Calculated properties

Calculations on the protonolysis reaction Ir(CH2CHCH2)(CO)3(g) + HCl(g) → IrCl(CO)3(g) + CH3CHCH2(g) with transition-state theory with Eckart tunneling on PBE0-D3(BJ)//ωB97X-D3(BJ) (remark: the same calculation in ωB97M-V missed its lab check on rates; part of the path wasn't followed, so the barrier may be higher) yield a log10 of the rate constant in cm³ molecule⁻¹ s⁻¹ (100 °C, high-pressure limit) of -17.4, a log10 of the rate constant in cm³ molecule⁻¹ s⁻¹ (200 °C, high-pressure limit) of -16.5, a log10 of the rate constant in cm³ molecule⁻¹ s⁻¹ (300 °C, high-pressure limit) of -15.9 and a log10 of the rate constant in cm³ molecule⁻¹ s⁻¹ (400 °C, high-pressure limit) of -15.5.

Calculations on the gas-phase insertion SiH2Cl2 + SiF2 → SiH2ClSiClF2 with transition-state theory with Eckart tunneling on PW6B95-D3(BJ)//ωB97X-D3(BJ) (remark: the same calculation in ωB97M-V missed its lab check on rates; may be far slower at low pressure) yield a log10 of the rate constant in cm³ molecule⁻¹ s⁻¹ (100 °C, high-pressure limit) of -21.6, a log10 of the rate constant in cm³ molecule⁻¹ s⁻¹ (200 °C, high-pressure limit) of -20.1, a log10 of the rate constant in cm³ molecule⁻¹ s⁻¹ (300 °C, high-pressure limit) of -19.0 and a log10 of the rate constant in cm³ molecule⁻¹ s⁻¹ (400 °C, high-pressure limit) of -18.3.

Calculations on the gas-phase ligand exchange Ru(EtCp)(dmpd) + AlH3 → RuH(dmpd) + AlH2(EtCp) (dmpd: 2,4-dimethylpentadienyl) with transition-state theory with Eckart tunneling on PW6B95-D3(BJ)//ωB97X-D3(BJ) (remark: not checked against measurements; in ωB97M-V at 300 °C it's limited by the products' separation, so only an upper bound; one step's saddle wasn't found in DFT) yield a log10 of the rate constant in cm³ molecule⁻¹ s⁻¹ (100 °C, high-pressure limit) of -35.3, a log10 of the rate constant in cm³ molecule⁻¹ s⁻¹ (200 °C, high-pressure limit) of -29.1, a log10 of the rate constant in cm³ molecule⁻¹ s⁻¹ (300 °C, high-pressure limit) of -25.1 and a log10 of the rate constant in cm³ molecule⁻¹ s⁻¹ (400 °C, high-pressure limit) of -22.3.

Calculations on the gas-phase activation of H2O by Rh(Me-amd)(CO) to give the oxidative addition product RhH(Me-amd)(OH)(CO) (Me-amd: N,N'-dimethylacetamidinate) with transition-state theory with Eckart tunneling on r²SCAN-D4//ωB97X-D3(BJ) (remark: the same calculation in ωB97M-V missed its lab check on rates; may be far slower at low pressure) yield a log10 of the rate constant in cm³ molecule⁻¹ s⁻¹ (100 °C, high-pressure limit) of -11.9, a log10 of the rate constant in cm³ molecule⁻¹ s⁻¹ (200 °C, high-pressure limit) of -12.2, a log10 of the rate constant in cm³ molecule⁻¹ s⁻¹ (300 °C, high-pressure limit) of -12.5 and a log10 of the rate constant in cm³ molecule⁻¹ s⁻¹ (400 °C, high-pressure limit) of -12.6.

With transition-state theory with Eckart tunneling on PW6B95-D3(BJ)//ωB97X-D3(BJ), we obtain for the protonolysis reaction Pt(CH2CHCH2)2(g) + N2H4(g) → Pt(CH2CHCH2)(NH2NH)(g) + CH3CHCH2(g) (remark: the same calculation in ωB97M-V missed its lab check on rates) a log10 of the rate constant in cm³ molecule⁻¹ s⁻¹ (100 °C, high-pressure limit) of -23.3, a log10 of the rate constant in cm³ molecule⁻¹ s⁻¹ (200 °C, high-pressure limit) of -21.5, a log10 of the rate constant in cm³ molecule⁻¹ s⁻¹ (300 °C, high-pressure limit) of -20.2 and a log10 of the rate constant in cm³ molecule⁻¹ s⁻¹ (400 °C, high-pressure limit) of -19.2.

Calculations on the gas-phase ligand exchange TiCpCl3 + Si2H6 → TiHCpCl2 + SiH3SiH2Cl with transition-state theory with Eckart tunneling on ωB97M-V//ωB97X-D3(BJ) (remark: not checked against measurements) yield a log10 of the rate constant in cm³ molecule⁻¹ s⁻¹ (100 °C, high-pressure limit) of -31.1, a log10 of the rate constant in cm³ molecule⁻¹ s⁻¹ (200 °C, high-pressure limit) of -27.8, a log10 of the rate constant in cm³ molecule⁻¹ s⁻¹ (300 °C, high-pressure limit) of -25.7 and a log10 of the rate constant in cm³ molecule⁻¹ s⁻¹ (400 °C, high-pressure limit) of -24.2.

Calculations on the gas-phase ligand exchange Ru(acac)2(CO)2 + Si2H6 → RuH(acac)(CO)2 + CH3C(O)CHC(CH3)OSiH2SiH3 (acac: acetylacetonate) with transition-state theory with Eckart tunneling on PBE0-D3(BJ)//ωB97X-D3(BJ) (remark: not checked against measurements; part of the path wasn't followed, so the barrier may be higher) yield a log10 of the rate constant in cm³ molecule⁻¹ s⁻¹ (100 °C, high-pressure limit) of -29.0, a log10 of the rate constant in cm³ molecule⁻¹ s⁻¹ (200 °C, high-pressure limit) of -25.9, a log10 of the rate constant in cm³ molecule⁻¹ s⁻¹ (300 °C, high-pressure limit) of -23.9 and a log10 of the rate constant in cm³ molecule⁻¹ s⁻¹ (400 °C, high-pressure limit) of -22.5.

Calculations on the protonolysis reaction Si(CH3)4(g) + HCOOH(g) → Si(CH3)3(OCHO)(g) + CH4(g) with transition-state theory with Eckart tunneling on ωB97M-V//ωB97X-D3(BJ) (remark: this method missed its lab check on rates) yield a log10 of the rate constant in cm³ molecule⁻¹ s⁻¹ (100 °C, high-pressure limit) of -37.8, a log10 of the rate constant in cm³ molecule⁻¹ s⁻¹ (200 °C, high-pressure limit) of -32.9, a log10 of the rate constant in cm³ molecule⁻¹ s⁻¹ (300 °C, high-pressure limit) of -29.6 and a log10 of the rate constant in cm³ molecule⁻¹ s⁻¹ (400 °C, high-pressure limit) of -27.3.

With transition-state theory with Eckart tunneling on r²SCAN-D4//ωB97X-D3(BJ), we obtain for the gas-phase ligand exchange Rh(acac)3 + BH3 → RhH(acac)2 + BH2OC(CH3)(CHC(CH3)(O)) (acac: acetylacetonate) (remark: not checked against measurements; overstated, as the saddle lies below the reactants) a log10 of the rate constant in cm³ molecule⁻¹ s⁻¹ (100 °C, high-pressure limit) of -14.0, a log10 of the rate constant in cm³ molecule⁻¹ s⁻¹ (200 °C, high-pressure limit) of -13.9, a log10 of the rate constant in cm³ molecule⁻¹ s⁻¹ (300 °C, high-pressure limit) of -13.8 and a log10 of the rate constant in cm³ molecule⁻¹ s⁻¹ (400 °C, high-pressure limit) of -13.6.

With transition-state theory with Eckart tunneling on PW6B95-D3(BJ)//ωB97X-D3(BJ), we obtain for the gas-phase reaction SiCl(CH3)3 + Si(OH)(CH3)(OSiH3)2 → Si(CH3)(OSiH3)2(OSi(CH3)3) + HCl (second reactant: a molecular model of a silanol beside a methyl; surface modeled: a low-k organosilicate) (remark: not checked against measurements) a log10 of the rate constant in cm³ molecule⁻¹ s⁻¹ (100 °C, high-pressure limit) of -30.2, a log10 of the rate constant in cm³ molecule⁻¹ s⁻¹ (200 °C, high-pressure limit) of -27.3, a log10 of the rate constant in cm³ molecule⁻¹ s⁻¹ (300 °C, high-pressure limit) of -25.5 and a log10 of the rate constant in cm³ molecule⁻¹ s⁻¹ (400 °C, high-pressure limit) of -24.2.

Calculations on the vapor-phase reaction of (acetylacetonato)(1,5-cyclooctadiene)rhodium with SiH2Cl2 yielding RhH(SiHCl2)(acac)(cod) (acac: acetylacetonate, cod: 1,5-cyclooctadiene) with transition-state theory with Eckart tunneling on PBE0-D3(BJ)//ωB97X-D3(BJ) (remark: the same calculation in ωB97M-V missed its lab check on rates; may be far slower at low pressure) yield a log10 of the rate constant in cm³ molecule⁻¹ s⁻¹ (100 °C, high-pressure limit) of -16.5, a log10 of the rate constant in cm³ molecule⁻¹ s⁻¹ (200 °C, high-pressure limit) of -16.4, a log10 of the rate constant in cm³ molecule⁻¹ s⁻¹ (300 °C, high-pressure limit) of -16.3 and a log10 of the rate constant in cm³ molecule⁻¹ s⁻¹ (400 °C, high-pressure limit) of -16.2.

Calculations on the gas-phase abstraction Ni(acac)2 + OH → Ni(CH3C(O)CHC(CH2)O)(acac) + H2O (acac: acetylacetonate) with transition-state theory with Eckart tunneling on PW6B95-D3(BJ)//ωB97X-D3(BJ) (remark: not checked against measurements; a ground state's spin is unsure) yield a log10 of the rate constant in cm³ molecule⁻¹ s⁻¹ (100 °C, high-pressure limit) of -14.2, a log10 of the rate constant in cm³ molecule⁻¹ s⁻¹ (200 °C, high-pressure limit) of -14.1, a log10 of the rate constant in cm³ molecule⁻¹ s⁻¹ (300 °C, high-pressure limit) of -14.0 and a log10 of the rate constant in cm³ molecule⁻¹ s⁻¹ (400 °C, high-pressure limit) of -13.9.

Calculations on the gas-phase ligand exchange SiH3N(CH3)2 + AlH3 → SiH4 + AlH2(N(CH3)2) with transition-state theory with Eckart tunneling on PBE0-D3(BJ)//ωB97X-D3(BJ) (remark: not checked against measurements; overstated, as the saddle lies below the reactants) yield a log10 of the rate constant in cm³ molecule⁻¹ s⁻¹ (100 °C, high-pressure limit) of -9.3, a log10 of the rate constant in cm³ molecule⁻¹ s⁻¹ (200 °C, high-pressure limit) of -9.4, a log10 of the rate constant in cm³ molecule⁻¹ s⁻¹ (300 °C, high-pressure limit) of -9.9 and a log10 of the rate constant in cm³ molecule⁻¹ s⁻¹ (400 °C, high-pressure limit) of -10.4.

With transition-state theory with Eckart tunneling on PBE0-D3(BJ)//ωB97X-D3(BJ), we obtain for the gas-phase silylation CuCl + SiHCl3 → Cu(SiCl3) + HCl (remark: not checked against measurements) a log10 of the rate constant in cm³ molecule⁻¹ s⁻¹ (100 °C, high-pressure limit) of -23.9, a log10 of the rate constant in cm³ molecule⁻¹ s⁻¹ (200 °C, high-pressure limit) of -21.5, a log10 of the rate constant in cm³ molecule⁻¹ s⁻¹ (300 °C, high-pressure limit) of -20.0 and a log10 of the rate constant in cm³ molecule⁻¹ s⁻¹ (400 °C, high-pressure limit) of -18.9.

With transition-state theory with Eckart tunneling on CCSD(T)//ωB97X-D3(BJ), we obtain for the protonolysis reaction SiBr4(g) + HCOOH(g) → SiBr3OCHO(g) + HBr(g) (remark: the same calculation in ωB97M-V missed its lab check on rates; part of the path wasn't followed, so the barrier may be higher; its basis overbinds saddles with such heavy atoms, so the barrier is probably too low) a log10 of the rate constant in cm³ molecule⁻¹ s⁻¹ (100 °C, high-pressure limit) of -26.4, a log10 of the rate constant in cm³ molecule⁻¹ s⁻¹ (200 °C, high-pressure limit) of -23.9, a log10 of the rate constant in cm³ molecule⁻¹ s⁻¹ (300 °C, high-pressure limit) of -22.3 and a log10 of the rate constant in cm³ molecule⁻¹ s⁻¹ (400 °C, high-pressure limit) of -21.1.

With transition-state theory with Eckart tunneling on CCSD(T)//ωB97X-D3(BJ), we obtain for the gas-phase ligand exchange MoO2F2 + AlH(CH3)2 → MoH(O)2F + Al(CH3)2F (remark: not checked against measurements; in ωB97M-V at 300 °C it's limited by collisions, so only an upper bound; overstated, as the saddle lies below the reactants; its basis overbinds saddles with such heavy atoms, so the barrier is probably too low) a log10 of the rate constant in cm³ molecule⁻¹ s⁻¹ (100 °C, high-pressure limit) of -9.5, a log10 of the rate constant in cm³ molecule⁻¹ s⁻¹ (200 °C, high-pressure limit) of -9.4, a log10 of the rate constant in cm³ molecule⁻¹ s⁻¹ (300 °C, high-pressure limit) of -9.4 and a log10 of the rate constant in cm³ molecule⁻¹ s⁻¹ (400 °C, high-pressure limit) of -9.3.

Calculations on the gas-phase protolysis GeCl4 + HCOOH → GeCl3OCHO + HCl with transition-state theory with Eckart tunneling on PW6B95-D3(BJ)//ωB97X-D3(BJ) (remark: the same calculation in ωB97M-V missed its lab check on rates) yield a log10 of the rate constant in cm³ molecule⁻¹ s⁻¹ (100 °C, high-pressure limit) of -25.3, a log10 of the rate constant in cm³ molecule⁻¹ s⁻¹ (200 °C, high-pressure limit) of -23.0, a log10 of the rate constant in cm³ molecule⁻¹ s⁻¹ (300 °C, high-pressure limit) of -21.4 and a log10 of the rate constant in cm³ molecule⁻¹ s⁻¹ (400 °C, high-pressure limit) of -20.3.

Calculations on the WOCl3 + CH3Cl abstraction channel of the gas-phase WOCl4 + CH3 reaction with transition-state theory with Eckart tunneling on CCSD(T)//ωB97X-D3(BJ) (remark: not checked against measurements; strong spin-orbit coupling is left out; its basis overbinds saddles with such heavy atoms, so the barrier is probably too low) yield a log10 of the rate constant in cm³ molecule⁻¹ s⁻¹ (100 °C, high-pressure limit) of -15.0, a log10 of the rate constant in cm³ molecule⁻¹ s⁻¹ (200 °C, high-pressure limit) of -14.4, a log10 of the rate constant in cm³ molecule⁻¹ s⁻¹ (300 °C, high-pressure limit) of -14.0 and a log10 of the rate constant in cm³ molecule⁻¹ s⁻¹ (400 °C, high-pressure limit) of -13.6.

Calculations on the homogeneous gas reaction of Co(CO)3 with N2O yielding CoO(CO)3 and N2 by transfer of an oxygen atom with transition-state theory with Eckart tunneling on ωB97M-V//ωB97X-D3(BJ) (remark: this method missed its lab check on rates; spin-contaminated; needs a change of spin, so may be far slower) yield a log10 of the rate constant in cm³ molecule⁻¹ s⁻¹ (100 °C, doublet path, high-pressure limit) of -22.6, a log10 of the rate constant in cm³ molecule⁻¹ s⁻¹ (200 °C, doublet path, high-pressure limit) of -20.5, a log10 of the rate constant in cm³ molecule⁻¹ s⁻¹ (300 °C, doublet path, high-pressure limit) of -19.0 and a log10 of the rate constant in cm³ molecule⁻¹ s⁻¹ (400 °C, doublet path, high-pressure limit) of -18.0.

With transition-state theory with Eckart tunneling on PW6B95-D3(BJ)//ωB97X-D3(BJ), we obtain for the gas-phase protolysis Co(acac)2 + HCl → Co(acac)Cl + Hacac (Hacac: acetylacetone (enol), acac: acetylacetonate) (remark: the same calculation in ωB97M-V missed its lab check on rates) a log10 of the rate constant in cm³ molecule⁻¹ s⁻¹ (100 °C, high-pressure limit) of -14.1, a log10 of the rate constant in cm³ molecule⁻¹ s⁻¹ (200 °C, high-pressure limit) of -13.8, a log10 of the rate constant in cm³ molecule⁻¹ s⁻¹ (300 °C, high-pressure limit) of -13.6 and a log10 of the rate constant in cm³ molecule⁻¹ s⁻¹ (400 °C, high-pressure limit) of -13.4.

With transition-state theory with Eckart tunneling on ωB97M-V//ωB97X-D3(BJ), we obtain for the protonolysis reaction Al(CH3)3(g) + HCOOH(g) → Al(HCOO)(CH3)2(g) + CH4(g) (remark: this method missed its lab check on rates; in ωB97M-V at 300 °C it's limited by collisions, so only an upper bound; overstated, as the saddle lies below the reactants) a log10 of the rate constant in cm³ molecule⁻¹ s⁻¹ (100 °C, high-pressure limit) of -9.4, a log10 of the rate constant in cm³ molecule⁻¹ s⁻¹ (200 °C, high-pressure limit) of -9.3, a log10 of the rate constant in cm³ molecule⁻¹ s⁻¹ (300 °C, high-pressure limit) of -9.3 and a log10 of the rate constant in cm³ molecule⁻¹ s⁻¹ (400 °C, high-pressure limit) of -9.5.

Calculations on the protonolysis reaction WOCl4(g) + HI(g) → WOCl3I(g) + HCl(g) with transition-state theory with Eckart tunneling on PBE0-D3(BJ)//ωB97X-D3(BJ) (remark: the same calculation in ωB97M-V missed its lab check on rates) yield a log10 of the rate constant in cm³ molecule⁻¹ s⁻¹ (100 °C, high-pressure limit) of -18.8, a log10 of the rate constant in cm³ molecule⁻¹ s⁻¹ (200 °C, high-pressure limit) of -17.6, a log10 of the rate constant in cm³ molecule⁻¹ s⁻¹ (300 °C, high-pressure limit) of -16.8 and a log10 of the rate constant in cm³ molecule⁻¹ s⁻¹ (400 °C, high-pressure limit) of -16.2.

With transition-state theory with Eckart tunneling on PW6B95-D3(BJ)//ωB97X-D3(BJ), we obtain for the gas-phase silylation TiCpCl3 + SiH4 → Ti(SiH3)Cl3 + CpH (remark: not checked against measurements) a log10 of the rate constant in cm³ molecule⁻¹ s⁻¹ (100 °C, high-pressure limit) of -50.1, a log10 of the rate constant in cm³ molecule⁻¹ s⁻¹ (200 °C, high-pressure limit) of -42.5, a log10 of the rate constant in cm³ molecule⁻¹ s⁻¹ (300 °C, high-pressure limit) of -37.4 and a log10 of the rate constant in cm³ molecule⁻¹ s⁻¹ (400 °C, high-pressure limit) of -33.8.

With transition-state theory with Eckart tunneling on PW6B95-D3(BJ)//ωB97X-D3(BJ), we obtain for the gas-phase oxidative addition PtCl2(CO)2 + HI → PtHCl2I(CO)2 (remark: the same calculation in ωB97M-V missed its lab check on rates; may be far slower at low pressure) a log10 of the rate constant in cm³ molecule⁻¹ s⁻¹ (100 °C, high-pressure limit) of -29.7, a log10 of the rate constant in cm³ molecule⁻¹ s⁻¹ (200 °C, high-pressure limit) of -26.2, a log10 of the rate constant in cm³ molecule⁻¹ s⁻¹ (300 °C, high-pressure limit) of -23.9 and a log10 of the rate constant in cm³ molecule⁻¹ s⁻¹ (400 °C, high-pressure limit) of -22.3.

Calculations on the gas-phase reaction HfCpCl3 + cyclo[OSiH2OSiH2OSiH2OSiH2] → Hf(OSiH2OSiH2OSiH2OSiH2Cl)CpCl2 (second reactant: a molecular model of a siloxane ring of four Si; surface modeled: silica) with transition-state theory with Eckart tunneling on r²SCAN-D4//ωB97X-D3(BJ) (remark: not checked against measurements; part of the path wasn't followed, so the barrier may be higher) yield a log10 of the rate constant in cm³ molecule⁻¹ s⁻¹ (100 °C, high-pressure limit) of -26.8, a log10 of the rate constant in cm³ molecule⁻¹ s⁻¹ (200 °C, high-pressure limit) of -24.8, a log10 of the rate constant in cm³ molecule⁻¹ s⁻¹ (300 °C, high-pressure limit) of -23.4 and a log10 of the rate constant in cm³ molecule⁻¹ s⁻¹ (400 °C, high-pressure limit) of -22.4.

With transition-state theory with Eckart tunneling on r²SCAN-D4//ωB97X-D3(BJ), we obtain for gas-phase ligand exchange between HfCl4 and Al(C2H5)3 to form Hf(C2H5)Cl3 and Al(C2H5)2Cl (remark: not checked against measurements; a lower saddle may exist; overstated, as the saddle lies below the reactants) a log10 of the rate constant in cm³ molecule⁻¹ s⁻¹ (100 °C, high-pressure limit) of -14.2, a log10 of the rate constant in cm³ molecule⁻¹ s⁻¹ (200 °C, high-pressure limit) of -14.5, a log10 of the rate constant in cm³ molecule⁻¹ s⁻¹ (300 °C, high-pressure limit) of -14.6 and a log10 of the rate constant in cm³ molecule⁻¹ s⁻¹ (400 °C, high-pressure limit) of -14.6.

Calculations on the homogeneous gas-phase silylation step TiF4 + Si2Cl6 → Ti(SiCl3)F3 + SiCl3F with transition-state theory with Eckart tunneling on ωB97M-V//ωB97X-D3(BJ) (remark: not checked against measurements; a far lower saddle may exist; another path may be far faster) yield a log10 of the rate constant in cm³ molecule⁻¹ s⁻¹ (100 °C, high-pressure limit) of -42.1, a log10 of the rate constant in cm³ molecule⁻¹ s⁻¹ (200 °C, high-pressure limit) of -36.4, a log10 of the rate constant in cm³ molecule⁻¹ s⁻¹ (300 °C, high-pressure limit) of -32.6 and a log10 of the rate constant in cm³ molecule⁻¹ s⁻¹ (400 °C, high-pressure limit) of -29.9.

Calculations on the gas-phase reaction HfCpCl3 + SiF(OH)(OSiH3)2 → Hf(OSiF(OSiH3)2)CpCl2 + HCl (second reactant: a molecular model of a silanol beside a fluoride; surface modeled: silica) with transition-state theory with Eckart tunneling on PBE0-D3(BJ)//ωB97X-D3(BJ) (remark: not checked against measurements; overstated, as the saddle lies below the reactants) yield a log10 of the rate constant in cm³ molecule⁻¹ s⁻¹ (100 °C, high-pressure limit) of -17.5, a log10 of the rate constant in cm³ molecule⁻¹ s⁻¹ (200 °C, high-pressure limit) of -17.6, a log10 of the rate constant in cm³ molecule⁻¹ s⁻¹ (300 °C, high-pressure limit) of -17.6 and a log10 of the rate constant in cm³ molecule⁻¹ s⁻¹ (400 °C, high-pressure limit) of -17.6.

Calculations on the oxidative addition step from Ru(dmbd)(CO)2 and HCl to RuH(dmbd)Cl(CO)2 (gas phase) (dmbd: 2,3-dimethylbutadiene) with transition-state theory with Eckart tunneling on PW6B95-D3(BJ)//ωB97X-D3(BJ) (remark: the same calculation in ωB97M-V missed its lab check on rates; part of the path wasn't followed, so the barrier may be higher; one step's saddle wasn't found in DFT; overstated, as the saddle lies below the reactants; may be far slower at low pressure) yield a log10 of the rate constant in cm³ molecule⁻¹ s⁻¹ (100 °C, high-pressure limit) of -11.1, a log10 of the rate constant in cm³ molecule⁻¹ s⁻¹ (200 °C, high-pressure limit) of -11.6, a log10 of the rate constant in cm³ molecule⁻¹ s⁻¹ (300 °C, high-pressure limit) of -11.9 and a log10 of the rate constant in cm³ molecule⁻¹ s⁻¹ (400 °C, high-pressure limit) of -12.1.

Calculations on the homogeneous gas reaction in which RhCl3 oxidatively adds NH3 to afford RhH(NH2)Cl3 with transition-state theory with Eckart tunneling on ωB97M-V//ωB97X-D3(BJ) (remark: this method missed its lab check on rates; a ground state's spin is unsure; needs a change of spin, so may be far slower; may be far slower at low pressure; the pair may be trapped as a complex) yield a log10 of the rate constant in cm³ molecule⁻¹ s⁻¹ (100 °C, triplet path, high-pressure limit) of -24.1, a log10 of the rate constant in cm³ molecule⁻¹ s⁻¹ (200 °C, triplet path, high-pressure limit) of -21.8, a log10 of the rate constant in cm³ molecule⁻¹ s⁻¹ (300 °C, triplet path, high-pressure limit) of -20.2 and a log10 of the rate constant in cm³ molecule⁻¹ s⁻¹ (400 °C, triplet path, high-pressure limit) of -19.1.

With transition-state theory with Eckart tunneling on PBE0-D3(BJ)//ωB97X-D3(BJ), we obtain for the gas-phase reaction Mo(cyclo[CH2CHCHCHCHCHCH])(CO)2 + B(OH)(OSiH3)2 → MoH(cyclo[CH2CHCHCHCHCHCH])(OB(OSiH3)2)(CO)2 (second reactant: a molecular model of boron's hydroxyl; surface modeled: silica) (remark: not checked against measurements) a log10 of the rate constant in cm³ molecule⁻¹ s⁻¹ (100 °C, high-pressure limit) of -16.5, a log10 of the rate constant in cm³ molecule⁻¹ s⁻¹ (200 °C, high-pressure limit) of -16.4, a log10 of the rate constant in cm³ molecule⁻¹ s⁻¹ (300 °C, high-pressure limit) of -16.4 and a log10 of the rate constant in cm³ molecule⁻¹ s⁻¹ (400 °C, high-pressure limit) of -16.3.

With transition-state theory with Eckart tunneling on PW6B95-D3(BJ)//ωB97X-D3(BJ), we obtain for the gas-phase addition WO2Cl2 + H2 → WH(O)(OH)Cl2 (remark: not checked against measurements; may be far slower at low pressure) a log10 of the rate constant in cm³ molecule⁻¹ s⁻¹ (100 °C, high-pressure limit) of -32.6, a log10 of the rate constant in cm³ molecule⁻¹ s⁻¹ (200 °C, high-pressure limit) of -28.4, a log10 of the rate constant in cm³ molecule⁻¹ s⁻¹ (300 °C, high-pressure limit) of -25.6 and a log10 of the rate constant in cm³ molecule⁻¹ s⁻¹ (400 °C, high-pressure limit) of -23.6.